Calculated properties

We ran DFT-LDA on orthorhombic WMo$_2$Si$_6$ (tungsten molybdenum silicide) (space group C222) (remark: doubtful) and found that its shear modulus (VRH average) is 161.0 GPa, its Young's modulus (Voigt–Reuss–Hill average) is 391.9 GPa, its Hill-averaged Poisson ratio is 0.217, its v$_L$ (polycrystal) is 7.634 km/s, its polycrystalline transverse sound velocity is 4.588 km/s and its Debye characteristic temperature from elastic data is 640.4 K.
We ran PET-MAD-S 1.6+D3(BJ) (machine-learned potential) on trigonal CaPb$_3$I$_8$ (calcium lead iodide) (space group P$\bar{3}$m1) and found that its shear modulus (VRH average) is 6.37 GPa, its Young's modulus (Voigt–Reuss–Hill average) is 16.40 GPa, its elastic stiffness c11 is 28.95 GPa, its elastic stiffness c12 is 8.16 GPa, its elastic stiffness c13 is 8.16 GPa and its elastic stiffness c33 is 14.90 GPa.
When monoclinic ordered WSe$_{0.25}$Te$_{1.75}$ (space group Pm) is calculated with r2SCAN+rVV10, the shear modulus (VRH average) is 32.64 GPa, the Young's modulus (Voigt–Reuss–Hill average) is 77.41 GPa and the Hill-averaged Poisson ratio is 0.186.
We ran GGA-PBEsol on SnGe2O6 (space group C2) and found that its shear modulus (VRH average) is 13.60 GPa, its Young's modulus (Voigt–Reuss–Hill average) is 35.13 GPa, its highest Γ-point phonon frequency of the simulation cell is 859.6 cm⁻¹, its energy of mixing ΔE$_{mix}$ (reference states: GeO$_2$ and SnO$_2$, both in space group P3221) is -6.847 meV/atom, its Hill-averaged Poisson ratio is 0.292 and its v$_L$ (polycrystal) is 3.197 km/s.
We ran PET-OMat-S (machine-learned potential) on cubic intermetallic La$_3$Ac (space group Pm$\bar{3}$m) and found that its shear modulus (VRH average) is 10.15 GPa, its Young's modulus (Voigt–Reuss–Hill average) is 26.28 GPa, its highest Γ-point phonon frequency of the simulation cell is 78.41 cm⁻¹, its enthalpy of mixing ΔH$_{mix}$ with respect to pure Fm$\bar{3}$m actinium and Fm$\bar{3}$m lanthanum is 9.273 meV/atom, its Hill-averaged Poisson ratio is 0.294 and its v$_L$ (polycrystal) is 2.251 km/s.
We ran SevenNet-0 (machine-learned potential) on PdNiGeSi (space group Pmn21) (remark: doubtful: it relaxed to a cell whose proportions differ from the given one's by over 8%) and found that its shear modulus (VRH average) is 29.43 GPa and its Young's modulus (Voigt–Reuss–Hill average) is 82.50 GPa.
We ran rev-vdW-DF2 on hexagonal WMoS$_2$Se$_2$ (space group P$\bar{6}$m2) and found that its shear modulus (VRH average) is 39.63 GPa, its Young's modulus (Voigt–Reuss–Hill average) is 95.70 GPa, its elastic stiffness c11 is 208.9 GPa and its elastic stiffness c12 is 46.18 GPa.
We ran PET-OMat-S (machine-learned potential) on monoclinic TaNb$_3$AsP$_3$ (space group Cm) and found that its shear modulus (VRH average) is 102.0 GPa, its Young's modulus (Voigt–Reuss–Hill average) is 257.9 GPa, its highest Γ-point phonon frequency of the simulation cell is 387.4 cm⁻¹, its energy of mixing ΔE$_{mix}$ (reference states: Nb$_4$AsP$_3$ and Ta$_4$AsP$_3$, both in space group Cm) is 1.222 meV/atom, its Hill-averaged Poisson ratio is 0.265 and its v$_L$ (polycrystal) is 6.357 km/s.
When VWN2 (space group Imm2) is calculated with MACE-MPA-0 (machine-learned potential), the shear modulus (VRH average) is 143.6 GPa, the Young's modulus (Voigt–Reuss–Hill average) is 376.8 GPa, the Hill-averaged Poisson ratio is 0.312, the v$_L$ (polycrystal) is 6.731 km/s, the polycrystalline transverse sound velocity is 3.516 km/s and the Debye characteristic temperature from elastic data is 555.0 K.
We ran EAM (force field) on rhombohedral intermetallic PtAgCu$_3$ (space group R3m) and found that its shear modulus (VRH average) is 37.32 GPa, its Young's modulus (Voigt–Reuss–Hill average) is 102.9 GPa, its elastic stiffness c11 is 210.9 GPa, its elastic stiffness c12 is 119.4 GPa, its elastic stiffness c13 is 97.95 GPa and its elastic stiffness c33 is 219.2 GPa.
We ran PET-MAD-S 1.6+D3(BJ) (machine-learned potential) on trigonal Sn$_2$GeS$_3$Se$_3$ (space group P31m) and found that its shear modulus (VRH average) is 18.51 GPa, its Young's modulus (Voigt–Reuss–Hill average) is 47.48 GPa, its highest Γ-point phonon frequency of the simulation cell is 336.4 cm⁻¹, its energy of mixing ΔE$_{mix}$ (reference states: GeSSe and SnSSe, both in space group P3m1) is 17.64 meV/atom and its Hill-averaged Poisson ratio is 0.283.
We ran PET-OMAD-S (machine-learned potential) on orthorhombic intermetallic YNb$_2$V$_4$Sn$_6$ (space group C222) and found that its shear modulus (VRH average) is 77.45 GPa, its Young's modulus (Voigt–Reuss–Hill average) is 192.1 GPa, its highest Γ-point phonon frequency of the simulation cell is 271.8 cm⁻¹, its energy of mixing ΔE$_{mix}$ (reference states: YNb$_6$Sn$_6$ and YV$_6$Sn$_6$, both in space group P6/mmm) is 16.43 meV/atom, its Hill-averaged Poisson ratio is 0.240 and its v$_L$ (polycrystal) is 5.315 km/s.
When cubic ordered GaAs$_{0.75}$P$_{0.25}$ (space group P$\bar{4}$3m) is calculated with GGA-PBEsol, the shear modulus (VRH average) is 45.53 GPa, the Young's modulus (Voigt–Reuss–Hill average) is 113.1 GPa, the energy of mixing ΔE$_{mix}$ (reference states: GaP and GaAs, both in space group F$\bar{4}$3m) is 6.054 meV/atom, the Hill-averaged Poisson ratio is 0.242, the empirically estimated Vickers hardness is 6.875 GPa and the v$_L$ (polycrystal) is 5.150 km/s.
When tetragonal ordered Ga$_{0.5}$Al$_{0.5}$P (space group P$\bar{4}$m2) is calculated with r²SCAN, the shear modulus (VRH average) is 54.37 GPa, the Young's modulus (Voigt–Reuss–Hill average) is 135.6 GPa, the elastic stiffness c11 is 171.7 GPa, the elastic stiffness c12 is 31.89 GPa, the elastic stiffness c13 is 63.89 GPa and the elastic stiffness c33 is 139.5 GPa.
We ran Stillinger-Weber (force field) on monoclinic Hg$_5$ZnSe$_3$Te$_3$ (space group Cm) and found that its shear modulus (VRH average) is 17.62 GPa, its Young's modulus (Voigt–Reuss–Hill average) is 47.26 GPa, its highest Γ-point phonon frequency of the simulation cell is 283.0 cm⁻¹, its Hill-averaged Poisson ratio is 0.341, its v$_L$ (polycrystal) is 3.060 km/s and its polycrystalline transverse sound velocity is 1.502 km/s.
We ran rigid-ion Morse (force field) on cubic Ni$_4$SiGeO$_8$ (space group F$\bar{4}$3m) and found that its shear modulus (VRH average) is 97.89 GPa, its Young's modulus (Voigt–Reuss–Hill average) is 250.9 GPa, its highest Γ-point phonon frequency of the simulation cell is 910.4 cm⁻¹ and its energy of mixing ΔE$_{mix}$ (reference states: Ni$_2$SiO$_4$ and Ni$_2$GeO$_4$, both in space group Fd$\bar{3}$m) is 5.276 meV/atom.
We ran PET-OMAD-S (machine-learned potential) on orthorhombic WVO$_4$ (tungsten vanadium oxide) (space group Cmmm) and found that its shear modulus (VRH average) is 128.3 GPa and its Young's modulus (Voigt–Reuss–Hill average) is 329.3 GPa.
We ran SevenNet-0 (machine-learned potential) on tetragonal LaSi$_2$NbO$_8$ (space group I$\bar{4}$m2) and found that its shear modulus (VRH average) is 53.69 GPa, its Young's modulus (Voigt–Reuss–Hill average) is 145.7 GPa, its elastic stiffness c11 is 286.0 GPa, its elastic stiffness c12 is 65.59 GPa, its elastic stiffness c13 is 122.4 GPa and its elastic stiffness c33 is 363.4 GPa.
We ran MACE-MPA-0 (machine-learned potential) on tetragonal Li$_2$AlInTe$_4$ (lithium aluminum indium telluride) (space group I$\bar{4}$) and found that its shear modulus (VRH average) is 12.59 GPa, its Young's modulus (Voigt–Reuss–Hill average) is 32.60 GPa, its highest Γ-point phonon frequency of the simulation cell is 335.8 cm⁻¹, its energy of mixing ΔE$_{mix}$ (reference states: LiInTe$_2$ and LiAlTe$_2$, both in space group I$\bar{4}$2d) is -2.329 meV/atom, its Hill-averaged Poisson ratio is 0.294 and its v$_L$ (polycrystal) is 3.160 km/s.
We ran PET-OMat-S (machine-learned potential) on monoclinic Mg$_3$CdMnZnO$_6$ (space group Cm) and found that its shear modulus (VRH average) is 36.48 GPa, its Young's modulus (Voigt–Reuss–Hill average) is 98.44 GPa, its highest Γ-point phonon frequency of the simulation cell is 596.6 cm⁻¹ and its energy of mixing ΔE$_{mix}$ (reference states: Mg$_3$CdZn$_2$O$_6$ and Mg$_3$CdMn$_2$O$_6$, both in space group Cm) is -1.569 meV/atom.
When cubic intermetallic Cd$_3$Pr (space group Fm$\bar{3}$m) is calculated with MACE-MPA-0 (machine-learned potential) (remark: not the ground state), the shear modulus (VRH average) is 22.01 GPa, the Young's modulus (Voigt–Reuss–Hill average) is 57.65 GPa, the elastic stiffness c11 is 72.09 GPa, the elastic stiffness c12 is 39.70 GPa, the elastic stiffness c44 is 27.02 GPa and the Hill-averaged Poisson ratio is 0.310.
We ran PET-OMAD-S (machine-learned potential) on Hf3ZrCN3 (space group R3m) and found that its shear modulus (VRH average) is 156.2 GPa, its Young's modulus (Voigt–Reuss–Hill average) is 387.8 GPa, its elastic stiffness c11 is 447.4 GPa, its elastic stiffness c12 is 134.4 GPa, its elastic stiffness c13 is 169.1 GPa and its elastic stiffness c33 is 406.6 GPa.
We ran SevenNet-l3i5 (machine-learned potential) on trigonal intermetallic PtNiAl$_3$ (space group P3m1) and found that its shear modulus (VRH average) is 48.92 GPa, its Young's modulus (Voigt–Reuss–Hill average) is 132.6 GPa, its elastic stiffness c11 is 215.9 GPa, its elastic stiffness c12 is 124.1 GPa, its elastic stiffness c13 is 107.2 GPa and its elastic stiffness c33 is 267.1 GPa.
We ran rigid-ion Morse (force field) on orthorhombic BaSrTiSnO$_6$ (space group Pmmm) and found that its shear modulus (VRH average) is 90.87 GPa, its Young's modulus (Voigt–Reuss–Hill average) is 229.2 GPa, its highest Γ-point phonon frequency of the simulation cell is 751.4 cm⁻¹, its Hill-averaged Poisson ratio is 0.261, its v$_L$ (polycrystal) is 6.738 km/s and its polycrystalline transverse sound velocity is 3.832 km/s.
When orthorhombic ordered Zr$_{0.75}$Ti$_{0.25}$O$_2$ (space group C222) is calculated with GGA-PBE, the shear modulus (VRH average) is 42.23 GPa, the Young's modulus (Voigt–Reuss–Hill average) is 117.2 GPa, the energy of mixing ΔE$_{mix}$ (reference states: TiO$_2$ and ZrO$_2$, both in space group I41/amd) is 18.77 meV/atom, the Hill-averaged Poisson ratio is 0.388, the v$_L$ (polycrystal) is 7.159 km/s and the polycrystalline transverse sound velocity is 3.065 km/s.
When MgZnSe2 (space group R3m) is calculated with MACE-MPA-0 (machine-learned potential), the shear modulus (VRH average) is 20.78 GPa, the Young's modulus (Voigt–Reuss–Hill average) is 54.88 GPa, the elastic stiffness c11 is 84.88 GPa, the elastic stiffness c12 is 37.37 GPa, the elastic stiffness c13 is 30.27 GPa and the elastic stiffness c33 is 92.27 GPa.
When monoclinic ordered Ge$_{0.75}$Si$_{0.25}$O$_2$ (space group C2/m) is calculated with GGA-PBEsol, the shear modulus (VRH average) is 148.4 GPa and the Young's modulus (Voigt–Reuss–Hill average) is 370.3 GPa.
When orthorhombic PdPtSiGe (space group Pmc2$_1$) is calculated with MACE-MPA-0 (machine-learned potential), the shear modulus (VRH average) is 49.95 GPa, the Young's modulus (Voigt–Reuss–Hill average) is 134.3 GPa, the highest Γ-point phonon frequency of the simulation cell is 322.0 cm⁻¹ and the energy of mixing ΔE$_{mix}$ (reference states: PdPtGe$_2$ and PdPtSi$_2$, both in space group Pmc21) is 4.824 meV/atom.
We ran GGA-PBE on cubic In$_4$PN$_3$ (space group P$\bar{4}$3m) and found that its shear modulus (VRH average) is 41.44 GPa, its Young's modulus (Voigt–Reuss–Hill average) is 109.0 GPa, its energy of mixing ΔE$_{mix}$ (reference states: InP and InN, both in space group F$\bar{4}$3m) is 121.2 meV/atom, its Hill-averaged Poisson ratio is 0.315, its empirically estimated Vickers hardness is 6.258 GPa and its v$_L$ (polycrystal) is 5.051 km/s.
We ran PET-OMat-S (machine-learned potential) on orthorhombic TaNbAsP (space group Imm2) and found that its shear modulus (VRH average) is 100.8 GPa, its Young's modulus (Voigt–Reuss–Hill average) is 255.1 GPa, its Hill-averaged Poisson ratio is 0.265, its v$_L$ (polycrystal) is 5.814 km/s, its polycrystalline transverse sound velocity is 3.288 km/s and its Debye characteristic temperature from elastic data is 424.2 K.
When monoclinic InBiSc$_2$Te$_6$ (indium bismuth scandium telluride) (space group Pm) is calculated with PET-MAD-S 1.6+D3(BJ) (machine-learned potential), the shear modulus (VRH average) is 18.84 GPa, the Young's modulus (Voigt–Reuss–Hill average) is 47.71 GPa, the highest Γ-point phonon frequency of the simulation cell is 232.1 cm⁻¹ and the Hill-averaged Poisson ratio is 0.266.
When Si5C3 (space group P-43m) is calculated with GGA-PBEsol, the shear modulus (VRH average) is 114.3 GPa, the Young's modulus (Voigt–Reuss–Hill average) is 278.6 GPa, the elastic stiffness c11 is 278.3 GPa, the elastic stiffness c12 is 108.1 GPa, the elastic stiffness c44 is 139.3 GPa and the Hill-averaged Poisson ratio is 0.218.